First-principles data

formula  symmetry  method  first-step gravimetric O2 capacity [%]
Rb4As2S5  Cm  r²SCANh  2.0
orthorhombic ScAlTe3  Ama2  r²SCAN+rVV10  2.1